| Compound | Space group | Case | Method | Remark | Result |
|---|---|---|---|---|---|
| ZnTlGaO4 | R3m | Au substituting for Zn, 1 in 4 | DFT-PBEsol | - | a 3.441 angstrom; lattice parameter c 25.84 angstrom; average distance from the dopant site to its 4 nearest neighbors 2.160 angstrom; ΔV_atom/V_atom 2.796 % |
| PbLi4Se2I2 | P4/mmm, no. 123 | - | DFT-PBE | - | a 4.720 angstrom; lattice parameter c 11.49 angstrom |
| Ti2SrPbO6 | P4/mmm, no. 123 | - | DFT-r2SCAN | - | a 3.926 angstrom; lattice parameter c 7.857 angstrom; ρ_calc 6.672 g/cm^3; mean nearest-neighbour (NN) spacing 2.121 angstrom; average distance between Pb and its 12 nearest neighbours 2.794 angstrom |
| Ni2InSb | Pmn21 | - | DFT-PBEsol | - | a 3.835 angstrom; cell parameter along the b axis 6.116 angstrom; lattice parameter c 5.473 angstrom; ρ_calc 9.157 g/cm^3; mean nearest-neighbour (NN) spacing 2.561 angstrom; shortest interatomic distance d_min 2.514 angstrom |
| monoclinic InGaO3 | C2/m | - | DFT-PBEsol | - | a 12.97 angstrom; cell parameter along the b axis 3.227 angstrom; lattice parameter c 6.008 angstrom; conventional unit-cell parameter β 101.8 degrees |
| kesterite-type SnNiCu2Se4 | - | Al_Sn, site fraction 1/4 | DFT-PBEsol | - | a 5.503 angstrom; lattice parameter c 11.15 angstrom; average distance from the dopant site to its 4 nearest neighbors 2.423 angstrom; ΔV_atom/V_atom -1.623 % |
| NbTaAl6 | Cmmm | Cu substituting for Al (site 2 of 3), 1 in 24 | DFT-PBEsol | - | a 5.387 angstrom; cell parameter along the b axis 8.575 angstrom; lattice parameter c 5.386 angstrom; average distance from the dopant site to its 12 nearest neighbors 2.766 angstrom; ΔV_atom/V_atom -0.468 % |
| ZrHf2Se6 | R-3, no. 148 | - | PBE+D3(BJ) | - | a 6.449 angstrom; lattice parameter c 18.21 angstrom |
| 3C-SiC | - | Ga_Si, site fraction 1/27 | DFT-PBEsol | - | a 4.367 angstrom; average distance from the dopant site to its 4 nearest neighbors 1.991 angstrom; ΔV_atom/V_atom 0.705 % |
| ZrSnS4 | P2/m | - | PBE+D3(BJ) | - | a 5.721 angstrom; cell parameter along the b axis 3.642 angstrom; lattice parameter c 6.411 angstrom; ρ_calc 4.206 g/cm^3; mean nearest-neighbour (NN) spacing 2.557 angstrom; conventional unit-cell parameter β 91.96 degrees |
| PdNiGe2 | Pmn21 | - | DFT-PBEsol | - | a 3.516 angstrom; cell parameter along the b axis 5.536 angstrom; lattice parameter c 5.977 angstrom; ρ_calc 8.860 g/cm^3; mean nearest-neighbour (NN) spacing 2.405 angstrom; shortest interatomic distance d_min 2.397 angstrom |
| HgCd3S2Se2 | Pmm2, no. 25 | - | DFT-PBE | - | a 4.302 angstrom; cell parameter along the b axis 8.601 angstrom; lattice parameter c 6.083 angstrom |
| Sn3GeO8 | Immm, no. 71 | - | DFT-PBEsol | - | a 6.256 angstrom; cell parameter along the b axis 6.616 angstrom; lattice parameter c 6.638 angstrom |
| Pt2Pd4Si3 | Amm2, no. 38 | - | DFT-PBE | - | a 3.621 angstrom; cell parameter along the b axis 11.25 angstrom; lattice parameter c 6.455 angstrom; ρ_calc 11.36 g/cm^3; mean nearest-neighbour (NN) spacing 2.463 angstrom; average distance between Pd and its 4 nearest neighbours 2.601 angstrom |
| HfTiN | Pmn21 | - | DFT-PBE | - | a 3.149 angstrom; cell parameter along the b axis 5.207 angstrom; lattice parameter c 5.114 angstrom; ρ_calc 9.518 g/cm^3; mean nearest-neighbour (NN) spacing 2.145 angstrom; shortest interatomic distance d_min 2.106 angstrom |
| Al2Ga2InP5 | Imm2, no. 44 | - | DFT (LDA) | - | a 3.887 angstrom; cell parameter along the b axis 3.891 angstrom; lattice parameter c 27.53 angstrom; ρ_calc 3.694 g/cm^3; mean nearest-neighbour (NN) spacing 2.367 angstrom; shortest interatomic distance d_min 2.346 angstrom |
| K3Cl2Br | Immm, no. 71 | - | DFT-PBE | - | a 4.578 angstrom; cell parameter along the b axis 6.500 angstrom; lattice parameter c 13.76 angstrom; ρ_calc 2.174 g/cm^3; mean nearest-neighbour (NN) spacing 3.197 angstrom; shortest interatomic distance d_min 3.174 angstrom |
| Zr3Ti2Si3 | P63/mcm | - | DFT-PBE | - | a 7.805 angstrom; lattice parameter c 5.334 angstrom |
| YSc3InN5 | I4mm | - | DFT-PBEsol | - | a 3.255 angstrom; lattice parameter c 22.90 angstrom |
| Ti4CoAl7 | Pmmm | Zn substituting for Al (site 2 of 5), 14.3% Zn | DFT-PBE | not the ground state | a 3.865 angstrom; cell parameter along the b axis 3.988 angstrom; lattice parameter c 11.92 angstrom; average distance from the dopant site to its 12 nearest neighbors 2.805 angstrom; ΔV_atom/V_atom -0.698 % |
| NbVO4 | Imm2, no. 44 | - | DFT-PBEsol | - | a 3.946 angstrom; cell parameter along the b axis 6.147 angstrom; lattice parameter c 8.672 angstrom |
| CSi7 | P-4m2, no. 115 | P_Si (site 2 of 4), site fraction 1/28 | DFT-r2SCAN | - | a 3.644 angstrom; lattice parameter c 10.38 angstrom; average distance from the dopant site to its 4 nearest neighbors 2.295 angstrom; ΔV_atom/V_atom -0.767 % |
| MgCdSSe | P3m1, no. 156 | - | DFT-PBEsol | - | a 4.173 angstrom; lattice parameter c 6.737 angstrom; ρ_calc 4.050 g/cm^3; mean nearest-neighbour (NN) spacing 2.497 angstrom; average distance between Mg and its 4 nearest neighbours 2.526 angstrom |
| HgCd2S3 | P3m1, no. 156 | Zn_Hg (site 2 of 2), site fraction 1/6 | DFT-PBEsol | - | a 4.119 angstrom; lattice parameter c 20.14 angstrom; average distance from the dopant site to its 4 nearest neighbors 2.350 angstrom; ΔV_atom/V_atom -1.567 % |